DFT results

At the DFT-HSE06 level, the Ca_In defect in rock-salt indium phosphide (substitution level 1/16) shows a ΔE_sub of -1.75 eV.

According to DFT-HSE06, the Ag_Zn defect (site 3 of 3) in Ti2Zn5Sn [Pbam] (substitution level 1/20) has a ΔE_sub of 0.60 eV.

At the SevenNet-l3i5 (machine-learned potential) level, the Ti_Zr defect (6-fold site) in Zr10FeSb5 [C2] (substitution level 1/20) shows a ΔE_sub of -0.06 eV.

According to DFT-HSE06, In substituting for Ag in YPtAg2 [I4/mmm] (1 in 18) has a ΔE_sub of -0.03 eV.

According to DFT-PBEsol, the Pd_Ru defect in Mg2RuPt9 [P4/mmm] (substitution level 1/4) (remark: doubtful) has a ΔE_sub of -0.52 eV.

According to DFT-HSE06, Mg substituting for Zn in SrLa3Zn2 [P4/mmm] (1 in 8) (remark: doubtful: it includes the strain energy of another functional's geometry) has a ΔE_sub of 0.43 eV.

At the DFT-r2SCAN level, Hg substituting for Zn (site 1 of 2) in CdZn2S3 [R3m] (1 in 8) shows a ΔE_sub of 1.56 eV.

At the DFT-PBEsol level, the Pb_Sn defect in K2TiSnO6 [P4mm] (substitution level 1/4) shows a ΔE_sub of 2.54 eV.